Simulation summary

We ran r²SCAN+rVV10 on a free-standing (011) slab of polar orthorhombic (Pca21) HfO2 with 8 cation layers (polar axis along c, 1×2 supercell, 1 O²⁻ transferred from the negative to the positive surface per 74 Å²) (remark: not checked against measurements) and found that its cation layer 1 effective coordination number (layers numbered from the +P face) is 5.2, its cation layer 2 effective coordination number (layers numbered from the +P face) is 6.8, its cation layer 3 effective coordination number (layers numbered from the +P face) is 6.9, its cation layer 4 effective coordination number (layers numbered from the +P face) is 6.8, its cation layer 5 effective coordination number (layers numbered from the +P face) is 6.8 and its cation layer 6 effective coordination number (layers numbered from the +P face) is 6.6.

When a free-standing (011) slab of monoclinic (P21/c) ZrO2 with 8 cation layers (surface substitution 3 O → 2 N, coverage 1 per 38 Å² on each side) is calculated with r²SCAN+rVV10 (remark: not checked against measurements), the CN_eff (cation layer 1 from the surface, two-face average) is 4.7, the CN_eff (cation layer 2 from the surface, two-face average) is 6.0, the CN_eff (cation layer 3 from the surface, two-face average) is 6.7 and the CN_eff (cation layer 4 from the surface, two-face average) is 6.7.

When a free-standing (111) slab of polar orthorhombic (Pca21) Hf0.5Zr0.5O2 with 3 cation layers (c-axis polarization, alternating hafnium and zirconium planes, uptake of 4 H2O per face, negative face gaining 1 H⁺ from the positive face, both per 45 Å² cell) is calculated with r²SCAN+rVV10 (remark: not checked against measurements), the cation layer 1 effective coordination number (layers numbered from the +P face) is 6.8, the cation layer 2 effective coordination number (layers numbered from the +P face) is 6.7 and the cation layer 3 effective coordination number (layers numbered from the +P face) is 6.7.